[r2SCAN+rVV10 with HSE06 band edges] tetragonal HfO2(100) covered by monoclinic Cu2GeS3(010): Ev(Cu2GeS3) - Ev(HfO2) = 4.04 eV, Ec(Cu2GeS3) - Ec(HfO2) = -1.03 eV
[r2SCAN+rVV10 with HSE06 band edges] orthorhombic TiGe2(111)/orthorhombic GeSe(100) contact (remark: this method failed a lab check: a barrier's change between two metals on one substrate): n-type Schottky barrier = 0.71 eV, p-type Schottky barrier = 0.62 eV
[r2SCAN+rVV10 with HSE06 band edges] hexagonal Ho(0001)/trigonal InSiTe3(0001) contact (remark: this method failed a lab check: a barrier's change between two metals on one substrate; 4f levels left out): n-type Schottky barrier = 0.03 eV, p-type Schottky barrier = 0.85 eV
[r2SCAN+rVV10] monoclinic TaAs2(100)/orthorhombic GdAlO3(100) interface: minimum interfacial distance = 2.00 Å, interface dipole potential step ΔV = 1.37 eV
[a dielectric-dependent hybrid + SOC] SrZr0.25Sn0.75O3–BaTiO3 heterointerface, pseudomorphic on BaTiO3(001): Ev(SrZr0.25Sn0.75O3) - Ev(BaTiO3) = -0.991 eV, calculated Eg(SrZr0.25Sn0.75O3) = 5.575 eV, calculated Eg(BaTiO3) = 3.187 eV
[HSE06] N-for-Ge/Si substitution at the Ti5Si3(0001)/Si0.5Ge0.5(111) heterointerface, at a coverage of 1.88 × 10¹⁴ atoms cm⁻² (remark: another sort of site lies lower; a lone dopant may differ; an idealized interface; the same calculation in r2SCAN failed its lab check): Schottky barrier height for electrons, φBn = 0.52 eV, ΦBp = 0.40 eV
[r2SCAN+rVV10] Ag(110)/1L-phosphorene junction: unrelaxed interfacial cleavage energy = 0.969 J m⁻², equilibrium interlayer distance deq = 2.479 Å, contact work function = 4.181 eV, vacuum level change (sheet-covered minus bare surface) = 0.254 eV
[r2SCAN+rVV10] tetragonal HfSiS(001)/cubic CoSi(100) interface: work of interfacial separation = 0.86 J m⁻², minimum interfacial distance = 2.19 Å, contact potential difference Φ(HfSiS) − Φ(CoSi) = 0.09 eV
[r2SCAN+rVV10 with HSE06 band edges] film of Ir(111) on rock salt-type MgO(001): n-type Schottky barrier = 4.20 eV
[r2SCAN+rVV10] hexagonal TaSi2(10-11)/δ-Ni2Si(001) interface: work of interfacial separation = 3.48 J m⁻², minimum interfacial distance = 2.17 Å, contact potential difference Φ(TaSi2) − Φ(Ni2Si) = -0.14 eV
[r2SCAN+rVV10] cubic BaMoO3(111)/orthorhombic Li2PdO2(011) interface (remark: this method failed a lab check: work of separation): work of interfacial separation = 1.88 J m⁻²
[HSE06 + SOC] ZnS0.4375Se0.0625Te0.5–HgZnSe (6.25% Hg) heterointerface, pseudomorphic on Hg0.0625Zn0.9375Se(001): Ec(Hg0.0625Zn0.9375Se) - Ec(ZnS0.4375Se0.0625Te0.5) = -0.531 eV, Ev(ZnS0.4375Se0.0625Te0.5) - Ev(Hg0.0625Zn0.9375Se) = 0.459 eV, calculated Eg(ZnS0.4375Se0.0625Te0.5) = 2.144 eV, calculated Eg(Hg0.0625Zn0.9375Se) = 2.072 eV
[r²SCAN] crystalline Tc3Mo on amorphous Al2O3 with 7 O/nm² between them (remark: a learned potential made the glass; this method failed its lab check): effective work function (EWF) = 5.284 eV
[r2SCAN+rVV10] Ga(010) on KTaO3(110) (cubic perovskite structure): interlayer distance at the interface = 1.43 Å
[r²SCAN] largely disordered Pt3Sr on top of Al2O3, interfacial oxygen 7 nm⁻² (remark: a learned potential made the glass): Φm,vac (separated metal slab) = 2.594 eV
[r2SCAN with HSE06 band edges] crystalline Mo3WN4 on top of ZrO2, interfacial oxygen 4.5 nm⁻² (remark: a learned potential made the glass; doubtful): p-type Schottky barrier = 3.168 eV
[r²SCAN] Hf0.5Mg0.5O1.29N0.14 on a GaN substrate (remark: a learned potential made the glass): insulator density = 6.862 g/cm³, ε_inf (insulator) = 3.842
[r²SCAN] RuGa on AlN(000-1): areal energy density of the interface = 2.23 J m⁻²
[r²SCAN] Cl interstitial at the NiGe(010)/Ge(001) interface, at a coverage of 1.55 × 10¹⁴ atoms cm⁻² (remark: another sort of site lies lower; a nearly equal site gives another shift; the Fermi level reaches a band edge; a lone dopant may differ; an idealized interface; this method failed its lab check): ΔφBn, doped minus clean interface = 0.02 eV
[dielectric-dependent PBE0] Dy0.7Mg0.3O1.35 on a GaN substrate (remark: a learned potential made the glass; 4f levels left out): calculated insulator band gap = 5.577 eV
[r2SCAN+rVV10 with HSE06 band edges] Fm-3m Pt(110) on R-3m CuAlO2(01-12) (remark: this method failed a lab check: a barrier's change between two metals on one substrate): n-type Schottky barrier = 1.91 eV, p-type Schottky barrier = 1.59 eV
[r2SCAN+rVV10 with HSE06 band edges] NaCl-type NaH(100) covered by stannite Ag2ZnSnS4(001): Ev(Ag2ZnSnS4) - Ev(NaH) = 0.99 eV, Ec(Ag2ZnSnS4) - Ec(NaH) = -2.58 eV
[HSE06] tetragonal AlInP2(100) [zincblende (110)] covered by cubic SiGe(110), lattice match 3 (remark: this method missed its lab check): Ev(SiGe) - Ev(AlInP2) = 0.93 eV, Ec(SiGe) - Ec(AlInP2) = -0.23 eV
[r2SCAN+rVV10] orthorhombic PtGe2(010)/cubic Cu3NbSe4(100) interface: minimum interfacial distance = 2.51 Å
[r2SCAN+rVV10] orthorhombic Ta3N5(001)/cubic GaSb(110) interface: work of interfacial separation = 0.62 J m⁻², minimum interfacial distance = 2.01 Å, interface dipole potential step ΔV = -0.49 eV
[r2SCAN+rVV10] P4132 Mo3Al2C(110) on Fm-3m Mg2Sn(110) (remark: this method failed a lab check: work of separation): work of interfacial separation = 2.17 J m⁻²
[HSE06] (0001)-oriented Er3Si5 contact on (111)-oriented silicon, with carbon substituted for silicon at the interface, at a coverage of 1.3 × 10¹⁴ atoms cm⁻² (remark: another sort of site lies lower; an idealized interface; the same calculation in r2SCAN failed its lab check): energy of segregation from the silicon interior to the interface = -0.07 eV, energy to transfer the dopant from the Er3Si5 interior to the interface = -0.79 eV, site energy inside Er3Si5 with respect to that inside Si = 0.72 eV
[r2SCAN+rVV10 with HSE06 band edges] orthorhombic CaAg(001)/orthorhombic AlInN2(100) [wurtzite (11-20)] contact (remark: this method failed a lab check: a barrier's change between two metals on one substrate): n-type Schottky barrier = 1.24 eV, p-type Schottky barrier = 1.28 eV
[r2SCAN+rVV10 with HSE06 band edges] cubic CuBr(110) covered by orthorhombic Sr2Ta2O7(010): Ev(Sr2Ta2O7) - Ev(CuBr) = -2.50 eV, Ec(Sr2Ta2O7) - Ec(CuBr) = -0.33 eV
[r2SCAN with HSE06 band edges] Si(110) covered by Sc3Si5, with interfacial Ge (remark: this method failed its lab check): n-type Schottky barrier = 0.72 eV, p-type Schottky barrier = 0.40 eV
[r2SCAN+rVV10 with HSE06 band edges] cubic Li2AgSb(110) covered by cubic Rb3AuO(110): Ev(Rb3AuO) - Ev(Li2AgSb) = -0.08 eV, Ec(Rb3AuO) - Ec(Li2AgSb) = 0.23 eV
[r2SCAN+rVV10] hexagonal ScB2(0001)/monoclinic ZnAs2(010) interface (remark: this method failed a lab check: work of separation): work of interfacial separation = 2.55 J m⁻²